Calculated properties

Task: estimate the LAK on r²SCAN geometries result for an H atom (neighbours Ga at 1.66 Å (which has 3 O), In at 1.98 Å (3 O); nearest O at 2.77 and 2.80 Å) at an O vacancy holding one H (charge 0; as H on metal; the missing O was bonded to 2 In and 1 Ga; nearest metals Ga at 1.8 Å, In at 2.0 Å, In at 3.0 Å, Zn at 3.1 Å and In at 3.8 Å) in low-density a-InGaZnO4 (ρ = 4.75 g/cm³) (remark: a learned potential made the glass; this form is never the stable one in HSE06).
Answer: atomic s spin population ρs in the PAW sphere 0.002 electrons